CFe2Mn3Si (Cmcm, no. 63) by r²SCAN -> mean net atomic charge of Mn from Bader analysis 0.54 e, mean net atomic charge of Fe from Bader analysis 0.08 e, mean net atomic charge of Si from Bader analysis -0.42 e, mean net atomic charge of C from Bader analysis -1.37 e
CoTa3(PO4)6 (P1) by r²SCAN+U -> mean net atomic charge of Co from Bader analysis 1.97 e, mean net atomic charge of Ta from Bader analysis 3.18 e, mean net atomic charge of P from Bader analysis 3.92 e, mean net atomic charge of O from Bader analysis -1.46 e